Task: estimate the rev-vdW-DF2//r²SCAN+rVV10 result for the etch step (*Ge)2(*SiF)SiF + HF(g) → (*Ge)2SiF2 + *SiHF (HF breaking the Si-Si dimer bond; Ge in place of two of the site's Si neighbours) on (2×1)-reconstructed Si(100) carrying one F on every dimer atom (cell area 1.18 nm²) (remark: not checked against measurements).
Answer: ΔE_ads before reaction (negative if bound) -0.24 eV and ΔE_rxn (separated reactants → product) -1.47 eV

Task: estimate the HSE06-D3(BJ)//r²SCAN+rVV10 result for the etch step (*O)Si(CH3)3 + HBr(g) → (*O)SiBr(CH3)2 + CH4(g) (HBr replacing CH3) on TMS-capped α-cristobalite SiO2(101) (2.4 OTMS/nm², 2.4 OH/nm²) (cell area 1.63 nm²) (remark: not checked against measurements).
Answer: ΔE_ads before reaction (negative if bound) -0.37 eV, reaction energy from the separated reactants to the separated products -1.14 eV, E_rxn at the best site found, isolated reactants to isolated products -1.28 eV, reaction energy from the separated reactants to the adsorbed products, before desorption -1.33 eV and desorption energy of the product molecule 0.20 eV

Task: estimate the HSE06-D3(BJ)//r²SCAN+rVV10 with a ωB97M-V cluster correction result for the etch step (*Ge)2(*GeH)Si(OH) + HF(g) → (*Ge)2(*GeH)SiF + H2O(g) (HF replacing OH) on (OH + H)/Si0.5Ge0.5(100) (one Si–OH and one Ge–H per dimer, alternate sides of the row) (at the silicon atom that originally has one 1.66 Å Si-O bond and 2.39, 2.39 and 2.46 Å Si-Ge bonds, losing the 1.66 Å bond, 1.22 nm² per cell) (remark: not checked against measurements; one random arrangement of the alloy).
Answer: ΔE_ads prior to reaction (< 0 when bound) -0.61 eV, reaction energy from separated reactants to separated products -0.39 eV, reaction energy from separated reactants to adsorbed products -0.83 eV and desorption energy E_des of the volatile product 0.44 eV